Calculated properties

ReU2Si3 (P6_3/mmc) by r2SCAN -> NN U–U separation 2.53 Å, shortest Re–Si bond length 2.55 Å
Ag2RbAsO4 (I-42m) by r2SCAN -> electron effective mass 0.33 m_e
PaN (Fm-3m) by HSE06 -> theoretical bandgap 0.00 eV
Cu3TiTe2S2 (Cmm2) by r2SCAN -> density of states at the Fermi level with spin-orbit coupling 0.48 per eV per atom
Sn3PtS8 (R-3m) by r2SCAN+rVV10 shifted to the HSE06 gap -> n(0) 2.74, optical dielectric constant 7.52, refractive index at 589 nm 3.01, double refraction at long wavelengths 0.254, birefringence at 589 nm 0.351, direct absorption edge (α = 1 μm⁻¹) 2.38 eV
Zn10Ag2Sc (Fmmm) by r2SCAN -> NN Zn–Zn separation 2.54 Å, shortest Ag–Zn bond length 2.62 Å, shortest Sc–Zn bond length 3.08 Å
PbLi2SiSeS3 (Cm) by r2SCAN shifted to the HSE06 gap -> n(0) 2.57, optical dielectric constant 6.59, refractive index at 589 nm 2.81, double refraction at long wavelengths 0.126, birefringence at 589 nm 0.196, Vd 7.1
CaBa14Na14N6 (Fm-3m) by r2SCAN -> shear modulus μ 4.4 GPa, elastic modulus 11.1 GPa, Poisson ratio (ν) 0.26, crystal density 2.71 g/cm³, bulk modulus B 7.5 GPa, universal elastic anisotropy index 0.23
SrAuGe2 (Cmcm) by r2SCAN -> density of states at the Fermi level with spin-orbit coupling 0.36 per eV per atom
TiHf2C2 (C2/m) by r2SCAN -> density of states at the Fermi level 0.33 per eV per atom
YLaCa2Te4 (P2/m) by r2SCAN+rVV10 -> shear modulus μ 29.1 GPa, elastic modulus 73.6 GPa, Poisson ratio (ν) 0.26, crystal density 5.41 g/cm³, bulk modulus B 51.7 GPa, universal elastic anisotropy index 1.9
Al20Cr2Gd (Fd-3m) by r2SCAN -> Al 3p orbital occupancy per atom 2.1, occupied Al 3p band centre relative to EF -4.40 eV
La2YAl (P4mm) by r2SCAN -> enthalpy of formation -0.21 eV per atom
Ni3IrTe8 (C2/m) by r2SCAN+rVV10 -> enthalpy of formation -0.26 eV per atom
LiNpO6P (P-1) by r2SCAN -> magnetic moment 0.11 μ_B/atom
Ir6ZrY5 (Immm) by r2SCAN -> Y 4d orbital occupancy per atom 2.1, occupied Y 4d band centre relative to EF -3.03 eV, Zr 4d orbital occupancy per atom 2.8, occupied Zr 4d band centre relative to EF -3.27 eV, Ir 5d orbital occupancy per atom 8.1, occupied Ir 5d band centre relative to EF -2.77 eV
Zn5Ho4Ge6 (Cmc2_1) by r2SCAN -> shortest Zn–Ge bond length 2.48 Å, NN Ge–Ge separation 2.49 Å, shortest Ho–Ge bond length 2.87 Å
TlFe2S2 (Cmcm) by r2SCAN -> Tl 6s orbital occupancy per atom 1.9, barycentre of the filled part of the Tl 6s band referenced to the valence band edge Ev -5.92 eV, Tl 6p orbital occupancy per atom 1.0, Fe 3d orbital occupancy per atom 6.6, barycentre of the filled part of the Fe 3d band referenced to the valence band edge Ev -3.09 eV, S 3p orbital occupancy per atom 4.8
CsYZnSe3 (Cmcm) by HSE06 -> theoretical smallest direct band-gap energy Eg,dir 3.12 eV, theoretical Eg^SOC 2.96 eV; vs experiment: optical gap 2.41 eV (orthorhombic, (010) face), band gap 2.29 eV (orthorhombic, single crystal, (001) face)
Lu4Sr3O9 (R3) by r2SCAN shifted to the HSE06 gap -> direct absorption edge (α = 1 μm⁻¹) 5.06 eV, theoretical blueshift of the absorption onset from the bandgap 0.10 eV, direct absorption edge (α = 10 μm⁻¹) 6.02 eV, direct-transition absorption coefficient α(589 nm) 0.00 per μm, ideal PCE at 0.5 μm absorber thickness (direct transitions only) 0.0 %
YSc2As (Cmcm) by r2SCAN (remark: metallic, and in good metals electrons carry most of the heat) -> ratio of bulk to shear moduli (K/G) 1.57, longitudinal wave velocity 5.45 km s⁻¹, shear-wave speed cs 3.20 km s⁻¹, average sound velocity 3.55 km s⁻¹, θ_Debye 369 K, κL,min 0.81 W/m-K
Ba4SbAsO (Cmcm) by r2SCAN+rVV10 -> energy offset between the first and second valence bands 0.00 eV
GaTi4MgN2 (P-6m2) by r2SCAN -> average Ti Bader charge 0.92 e, average Ga Bader charge -1.00 e, average N Bader charge -1.94 e
VAuGa (P21/m) by r2SCAN -> density of states at the Fermi level 0.27 per eV per atom